{"formula": "Mg2BaSe3", "sg": "Immm, orthorhombic", "xc": "r²SCAN+rVV10", "average second-order on-site IFC of Ba atoms [N/m]": 49, "average second-order on-site IFC of Mg atoms [N/m]": 81, "average second-order on-site IFC of Se atoms [N/m]": 87}
{"formula": "Zr2ZnCaN4", "sg": "Cmcm, orthorhombic", "xc": "DFT (r2SCAN)", "average second-order on-site IFC of Ca atoms [N/m]": 96, "average second-order on-site IFC of Zn atoms [N/m]": 233, "average second-order on-site IFC of Zr atoms [N/m]": 259, "average second-order on-site IFC of N atoms [N/m]": 200}
{"formula": "Li4PbSnO6", "sg": "C2", "xc": "DFT (r2SCAN)", "average second-order on-site IFC of Li atoms [N/m]": 38, "average second-order on-site IFC of Pb atoms [N/m]": 396, "average second-order on-site IFC of Sn atoms [N/m]": 442, "average second-order on-site IFC of O atoms [N/m]": 166}
{"formula": "ordered CrSe1.5S0.5", "sg": "P3m1, trigonal", "xc": "r²SCAN+rVV10", "average second-order on-site IFC of Cr atoms [N/m]": 223, "average second-order on-site IFC of Se atoms [N/m]": 136, "average second-order on-site IFC of S atoms [N/m]": 147}
{"formula": "GaTi4C2", "sg": "Cmcm, orthorhombic", "xc": "DFT (r2SCAN)", "average second-order on-site IFC of Ti atoms [N/m]": 223, "average second-order on-site IFC of Ga atoms [N/m]": 151, "average second-order on-site IFC of C atoms [N/m]": 222}
{"formula": "InGd3O6", "sg": "Cmc21, orthorhombic", "xc": "DFT (r2SCAN)", "average second-order on-site IFC of Gd atoms [N/m]": 221, "average second-order on-site IFC of In atoms [N/m]": 296, "average second-order on-site IFC of O atoms [N/m]": 161}
{"formula": "CaHPO3·H2O", "sg": "P21/c, monoclinic", "xc": "r²SCAN+rVV10", "average second-order on-site IFC of Ca atoms [N/m]": 134, "average second-order on-site IFC of H atoms [N/m]": 225, "average second-order on-site IFC of P atoms [N/m]": 983, "average second-order on-site IFC of O atoms [N/m]": 384}
{"formula": "Ni2MnAl", "sg": "Fm-3m", "xc": "DFT (r2SCAN)", "average second-order on-site IFC of Ni atoms [N/m]": 132, "average second-order on-site IFC of Mn atoms [N/m]": 172, "average second-order on-site IFC of Al atoms [N/m]": 144}
{"formula": "FeMgO3", "sg": "R-3, rhombohedral", "xc": "r²SCAN+U", "average second-order on-site IFC of Mg atoms [N/m]": 155, "average second-order on-site IFC of Fe atoms [N/m]": 352, "average second-order on-site IFC of O atoms [N/m]": 194}
{"formula": "Ca4YO(BO3)3", "sg": "Cm", "xc": "DFT (r2SCAN)", "average second-order on-site IFC of Ca atoms [N/m]": 143, "average second-order on-site IFC of Y atoms [N/m]": 223, "average second-order on-site IFC of B atoms [N/m]": 626, "average second-order on-site IFC of O atoms [N/m]": 290}
{"formula": "ScFeSr3O6", "sg": "R-3c, rhombohedral", "xc": "r²SCAN+U", "average second-order on-site IFC of Sr atoms [N/m]": 127, "average second-order on-site IFC of Fe atoms [N/m]": 261, "average second-order on-site IFC of Sc atoms [N/m]": 258, "average second-order on-site IFC of O atoms [N/m]": 144}
{"formula": "SnLa2O2S3", "sg": "Pnma, orthorhombic", "xc": "DFT (r2SCAN)", "average second-order on-site IFC of La atoms [N/m]": 167, "average second-order on-site IFC of Sn atoms [N/m]": 234, "average second-order on-site IFC of O atoms [N/m]": 127, "average second-order on-site IFC of S atoms [N/m]": 116}
{"formula": "CuCo2(AsO4)2", "sg": "P-1", "xc": "r²SCAN+U", "average second-order on-site IFC of Cu atoms [N/m]": 220, "average second-order on-site IFC of Co atoms [N/m]": 175, "average second-order on-site IFC of As atoms [N/m]": 756, "average second-order on-site IFC of O atoms [N/m]": 268}
{"formula": "FeCoMg14O16", "sg": "P4/mmm, tetragonal", "xc": "r²SCAN+U", "average second-order on-site IFC of Mg atoms [N/m]": 187, "average second-order on-site IFC of Co atoms [N/m]": 201, "average second-order on-site IFC of Fe atoms [N/m]": 195, "average second-order on-site IFC of O atoms [N/m]": 193}
{"formula": "Dy2CuS2O14Te2", "sg": "P-1, triclinic", "xc": "DFT (r2SCAN)", "average second-order on-site IFC of Dy atoms [N/m]": 209, "average second-order on-site IFC of Cu atoms [N/m]": 206, "average second-order on-site IFC of Te atoms [N/m]": 462, "average second-order on-site IFC of S atoms [N/m]": 1232, "average second-order on-site IFC of O atoms [N/m]": 302}
{"formula": "IrCuF6", "sg": "P-1, triclinic", "xc": "DFT (r2SCAN)", "average second-order on-site IFC of Cu atoms [N/m]": 193, "average second-order on-site IFC of Ir atoms [N/m]": 769, "average second-order on-site IFC of F atoms [N/m]": 153}
{"formula": "V3CuO8", "sg": "P-1, triclinic", "xc": "DFT (r2SCAN)", "average second-order on-site IFC of Cu atoms [N/m]": 191, "average second-order on-site IFC of V atoms [N/m]": 579, "average second-order on-site IFC of O atoms [N/m]": 233}
{"formula": "VSb3P6O24", "sg": "P1, triclinic", "xc": "r²SCAN+U", "average second-order on-site IFC of V atoms [N/m]": 363, "average second-order on-site IFC of Sb atoms [N/m]": 628, "average second-order on-site IFC of P atoms [N/m]": 1010, "average second-order on-site IFC of O atoms [N/m]": 369}
{"formula": "SrCaVF6", "sg": "P-31c", "xc": "r²SCAN+U", "average second-order on-site IFC of Sr atoms [N/m]": 124, "average second-order on-site IFC of Ca atoms [N/m]": 169, "average second-order on-site IFC of V atoms [N/m]": 258, "average second-order on-site IFC of F atoms [N/m]": 91}
{"formula": "BaAgB9O15", "sg": "R3c", "xc": "DFT (r2SCAN)", "average second-order on-site IFC of Ag atoms [N/m]": 56, "average second-order on-site IFC of Ba atoms [N/m]": 70, "average second-order on-site IFC of B atoms [N/m]": 633, "average second-order on-site IFC of O atoms [N/m]": 451}
{"formula": "AgDyTe2", "sg": "P-421m, tetragonal", "xc": "r²SCAN+rVV10", "average second-order on-site IFC of Ag atoms [N/m]": 35, "average second-order on-site IFC of Dy atoms [N/m]": 98, "average second-order on-site IFC of Te atoms [N/m]": 95}
{"formula": "HoAsS", "sg": "Pnma, orthorhombic", "xc": "DFT (r2SCAN)", "average second-order on-site IFC of Ho atoms [N/m]": 129, "average second-order on-site IFC of As atoms [N/m]": 111, "average second-order on-site IFC of S atoms [N/m]": 124}
{"formula": "PtSO4", "sg": "P42/m", "xc": "DFT (r2SCAN)", "average second-order on-site IFC of Pt atoms [N/m]": 398, "average second-order on-site IFC of S atoms [N/m]": 1131, "average second-order on-site IFC of O atoms [N/m]": 384}
{"formula": "NdPO4", "sg": "P6222", "xc": "DFT (r2SCAN)", "average second-order on-site IFC of Nd atoms [N/m]": 210, "average second-order on-site IFC of P atoms [N/m]": 1033, "average second-order on-site IFC of O atoms [N/m]": 337}
{"formula": "otavite (cadmium(II) carbonate)", "xc": "DFT (r2SCAN)", "average second-order on-site IFC of Cd atoms [N/m]": 136, "average second-order on-site IFC of C atoms [N/m]": 875, "average second-order on-site IFC of O atoms [N/m]": 389}
{"formula": "sodium yttrium oxide", "sg": "C2/c, monoclinic", "xc": "DFT (r2SCAN)", "average second-order on-site IFC of Na atoms [N/m]": 61, "average second-order on-site IFC of Y atoms [N/m]": 251, "average second-order on-site IFC of O atoms [N/m]": 141}
{"formula": "Heusler CrRu2Ge", "xc": "DFT (r2SCAN)", "average second-order on-site IFC of Ru atoms [N/m]": 235, "average second-order on-site IFC of Cr atoms [N/m]": 208, "average second-order on-site IFC of Ge atoms [N/m]": 175}
{"formula": "Ca4Mg4Fe3H22", "sg": "P-43m", "xc": "DFT (r2SCAN)", "average second-order on-site IFC of Ca atoms [N/m]": 98, "average second-order on-site IFC of Mg atoms [N/m]": 106, "average second-order on-site IFC of Fe atoms [N/m]": 494, "average second-order on-site IFC of H atoms [N/m]": 86}
{"formula": "CdCu2GeSe2S2", "sg": "C2, monoclinic", "xc": "DFT (r2SCAN)", "average second-order on-site IFC of Cu atoms [N/m]": 61, "average second-order on-site IFC of Cd atoms [N/m]": 86, "average second-order on-site IFC of Ge atoms [N/m]": 207, "average second-order on-site IFC of Se atoms [N/m]": 133, "average second-order on-site IFC of S atoms [N/m]": 147}
{"formula": "Ni2SiP4O14", "sg": "C2/c, monoclinic", "xc": "r²SCAN+U", "average second-order on-site IFC of Ni atoms [N/m]": 186, "average second-order on-site IFC of Si atoms [N/m]": 790, "average second-order on-site IFC of P atoms [N/m]": 1040, "average second-order on-site IFC of O atoms [N/m]": 407}
{"formula": "AgLaSrSe3", "sg": "Pnma, orthorhombic", "xc": "r²SCAN+rVV10", "average second-order on-site IFC of Ag atoms [N/m]": 66, "average second-order on-site IFC of Sr atoms [N/m]": 53, "average second-order on-site IFC of La atoms [N/m]": 112, "average second-order on-site IFC of Se atoms [N/m]": 87}
{"formula": "Ca12Be17O29", "sg": "F-43m", "xc": "DFT (r2SCAN)", "average second-order on-site IFC of Ca atoms [N/m]": 152, "average second-order on-site IFC of Be atoms [N/m]": 286, "average second-order on-site IFC of O atoms [N/m]": 247}